Computed values

Within r2SCAN+rVV10, Pd-alloyed Cu(100), with a top-layer Pd fraction of 0.25 (remark: the added element's arrangement is assumed) is found to have a d-band centre of top-layer Cu with respect to EF of -2.41 eV and a d-band centre of top-layer Pd with respect to EF of -2.31 eV.